Computed values

sapphire (alumina), complex of Si replacing Al and a H interstitial, charge +1, spin 1/2, about C1 symmetry, nucleus: Al with 6 O at 1.87 to 2.00 Å and 1 H at 1.91 Å, 1.91 Å from the atom with the most spin
functional: DD-PBE0 on HSE06 geometries
remark: this charge is never the stable one
e²qQ/h of ²⁷Al: -1.32 MHz
atomic spin population (Voronoi partitioning): 0.005 electrons